Simulation summary

formula & space group & system & experiment & functional & remark & result \\
\hline
rhombohedral Sc₃TaS₇(10-14) surface & R-3 & - & - & r²SCAN & - & E_vac − E_VBM 6.13 eV \\
monoclinic yttrium disulfide & P2₁/c & - & - & r2SCAN+rVV10 & - & net spin moment 0.00 μ_B/atom \\
Fe2Ga & I4/mmm & - & - & r²SCAN & - & modulus of rigidity (G) 66 GPa; E-modulus 173 GPa \\
rhombohedral Na₄Sn₂P₂Cl₃ & R-3m & - & - & r²SCAN & - & ρ 3.28 g/cm³; formation energy with respect to competing phases 3 meV/atom; energy of cohesion 3.22 eV per atom; density of states at the Fermi energy 0.12 per eV per atom \\
monoclinic CsRbHfWB₂O₉ & C2 & - & - & HSE & - & calculated band gap 5.63 eV \\
triclinic ordered Hf₀.₇₅Zr₀.₂₅O₂ & P1 & - & - & r²SCAN & - & formation energy -3.77 eV per atom \\
tetragonal HgZn₂Te₂I₂ & P-4m2 & - & - & r2SCAN+rVV10 & - & bulk elastic modulus 23 GPa \\
orthorhombic Cs₂TlAs₃P₄(101) surface & Cmc2₁ & - & - & r2SCAN+rVV10 & - & surface energy σ 0.27 J m-2 \\
rhombohedral Bi₄SeS₂ & R-3m & - & - & r2SCAN+rVV10 & only rough, in a semimetal & ωp,mid/ωp,max (principal values) 1 \\
tetragonal ZnBe₄Te₅ & I-4m2 & temperature: 300 & - & Boltzmann equation in r2SCAN+rVV10 & - & direction-averaged lattice thermal conductivity κL at 300 K from dispersion-corrected r2SCAN 26.1 W m-1 K-1; worst-direction phonon thermal conductivity kph at 300 K (Boltzmann transport, r2SCAN) 15.15 W m-1 K-1; max/min LTC anisotropy at 300 K (DFT-r2SCAN + BTE) 2.08; average relative linewidth ⟨Γ/ω⟩ at 300 K from the r2SCAN phonon Boltzmann equation 0.40 %; ratio of coherence conductivity κc to total lattice thermal conductivity κL at 300 K (BTE with the r2SCAN functional) 0.30 % \\
IrTe2 & P2/m & - & IrTe2 (P-3m1): density = 10.3 g/cm³ (X-ray density) & vdW-DF-cx & - & ρ 10.36 g/cm³; formation energy with respect to competing phases 12 meV/atom; density of states at the Fermi energy 0.41 per eV per atom \\
monoclinic YBiO₄ & P2/c & - & - & Boltzmann equation in r2SCAN & - & ratio of coherence conductivity κc to total lattice thermal conductivity κL at 300 K (BTE with the r2SCAN functional) 9.55 %; max/min LTC anisotropy at 300 K (DFT-r2SCAN + BTE) 1.61; worst-direction phonon thermal conductivity kph at 300 K (Boltzmann transport, r2SCAN) 2.71 W m-1 K-1; average relative linewidth ⟨Γ/ω⟩ at 300 K from the r2SCAN phonon Boltzmann equation 2.91 %; isotropic average of the lattice thermal conductivity tensor at 300 K (Boltzmann transport, r2SCAN meta-GGA) 3.55 W m-1 K-1 \\